Calculated properties

Task: estimate the optB86b-vdW result for Ga1 In2 P1 Sb2 [No. 119] (+2% uniaxial strain along [001]).
Answer: energy relative to the unstrained structure 1.744 meV/atom and stress along the uniaxial loading direction (positive for tension) 0.963 GPa

Q: What does PBE+D3 give for a two-dimensional (2D) nanosheet of Bi2 S1 Se1 Te1 (+1.5% biaxial strain in its plane)?
A: The energy relative to the unstrained structure is 3.486 meV/atom and the mean normal membrane stress (tension positive) is 1.167 N/m.

Task: estimate the PET-OMat-S (machine-learned potential) result for Sr2TiSnO6 [Fm-3m] (+3% uniaxial strain along [110], other dimensions held).
Answer: energy relative to the unstrained structure 9.535 meV/atom and stress along the uniaxial loading direction (positive for tension) 7.539 GPa

Task: estimate the HSEsol result for stannite-type CZTSe (+1.5% biaxial strain in the (100) plane, other dimensions held) (remark: doubtful: it includes the strain energy of another functional's geometry).
Answer: energy relative to the unstrained structure 19.86 meV/atom

Q: What does PBEsol give for chalcopyrite cadmium germanium arsenide [No. 122] (+1.5% biaxial strain in the (001) plane)?
A: The energy relative to the unstrained structure is 2.576 meV/atom and the average in-plane stress (tensile positive) is 1.116 GPa.

Task: estimate the PET-OMAD-S (machine-learned potential) result for N2 Nb1 Ta1 [No. 6] (-1% biaxial strain in the (001) plane).
Answer: energy relative to the unstrained structure 4.574 meV/atom and average in-plane stress (tensile positive) -6.964 GPa

Q: What does BKS (force field) give for silica (SiO2) [No. 33] (+1.6% uniaxial strain along [001], other dimensions held) (remark: doubtful: it relaxed to a cell whose proportions differ from the given one's by over 8%)?
A: The energy relative to the unstrained structure is 2.592 meV/atom and the stress along the uniaxial loading direction (positive for tension) is 3.448 GPa.

Q: What does PBE give for H6 Mg1 Tl2 Zn1 [No. 225] (+1.6% biaxial strain in the (110) plane)?
A: The energy relative to the unstrained structure is 1.941 meV/atom and the average in-plane stress (tensile positive) is 1.462 GPa.

Task: estimate the PET-OMAD-S (machine-learned potential) result for BST50 (BaSrTi2O6) [No. 123] (+1.5% uniaxial strain along [001]).
Answer: energy relative to the unstrained structure 2.135 meV/atom and stress along the uniaxial loading direction (positive for tension) 3.689 GPa

Q: What does PET-OMAD-S+D3(BJ) (machine-learned potential) give for wurtzite CdSe [P63mc] (+3% uniaxial strain along [0001], other dimensions held)?
A: The energy relative to the unstrained structure is 6.492 meV/atom and the stress along the uniaxial loading direction (positive for tension) is 2.515 GPa.

Q: What does PBEsol give for Mg4 O7 Zn3 [No. 8] (-1.5% uniaxial strain along [001])?
A: The energy relative to the unstrained structure is 1.974 meV/atom and the stress along the uniaxial loading direction (positive for tension) is -4.236 GPa.

Q: What does Tersoff (force field) give for SiGe7 [Pmm2] (+1% biaxial strain in the (001) plane, other dimensions held)?
A: The energy relative to the unstrained structure is 2.666 meV/atom and the average in-plane stress (tensile positive) is 1.879 GPa.

Q: What does rev-vdW-DF2 give for PbWS2Se2 [P2/m] (+0.8% uniaxial strain along [001])?
A: The energy relative to the unstrained structure is 0.375 meV/atom and the stress along the uniaxial loading direction (positive for tension) is 0.519 GPa.

Q: What does PET-MAD-S 1.6 (machine-learned potential) give for Zr2AlN [P63/mmc] (-2% biaxial strain in the (0001) plane)?
A: The energy relative to the unstrained structure is 11.94 meV/atom and the average in-plane stress (tensile positive) is -5.840 GPa.

Q: What does PBE+D3(BJ) give for Hf1 Se4 Sn1 [No. 164] (+1.6% biaxial strain in the (0001) plane)?
A: The energy relative to the unstrained structure is 5.021 meV/atom and the average in-plane stress (tensile positive) is 1.989 GPa.

Q: What does PBEsol give for α-germanium nitride (-1.5% uniaxial strain along [1-100])?
A: The energy relative to the unstrained structure is 2.133 meV/atom and the stress along the uniaxial loading direction (positive for tension) is -3.493 GPa.

Task: estimate the rigid-ion Morse (force field) result for rutile germanium dioxide (-2% biaxial strain in the (001) plane).
Answer: energy relative to the unstrained structure 12.65 meV/atom and average in-plane stress (tensile positive) -11.19 GPa

Task: estimate the GFN1-xTB (tight binding) result for Ge4 Si1 Sn3 [No. 146] (-1% biaxial strain in the (0001) plane).
Answer: energy relative to the unstrained structure 0.746 meV/atom and average in-plane stress (tensile positive) -0.496 GPa

Task: estimate the rev-vdW-DF2 result for H1 Si3 [No. 164] (-2% biaxial strain in the (0001) plane).
Answer: energy relative to the unstrained structure 8.911 meV/atom and average in-plane stress (tensile positive) -3.989 GPa

Task: estimate the PET-OMat-S (machine-learned potential) result for Al4HfZrC5 [R3m] (-0.75% biaxial strain in the (0001) plane).
Answer: energy relative to the unstrained structure 1.923 meV/atom and average in-plane stress (tensile positive) -3.483 GPa

Task: estimate the PET-OMat-S+D3(BJ) (machine-learned potential) result for 4H-zinc sulfide [No. 186] (+1.5% biaxial strain in the (0001) plane, other dimensions held).
Answer: energy relative to the unstrained structure 4.708 meV/atom and average in-plane stress (tensile positive) 2.537 GPa

Task: estimate the Stillinger-Weber (force field) result for Cd1 S4 Se1 Zn4 [No. 160] (-2.4% uniaxial strain along [11-20]).
Answer: energy relative to the unstrained structure 3.308 meV/atom and stress along the uniaxial loading direction (positive for tension) -1.963 GPa

Q: What does PBEsol give for Ge3 N8 Si3 [No. 5] (+2.4% uniaxial strain along [001])?
A: The energy relative to the unstrained structure is 3.608 meV/atom and the stress along the uniaxial loading direction (positive for tension) is 4.672 GPa.

Q: What does LAK give for B1 Ga1 P2 [No. 160] (-4.5% biaxial strain in the (0001) plane)?
A: The energy relative to the unstrained structure is 57.09 meV/atom and the average in-plane stress (tensile positive) is -13.47 GPa.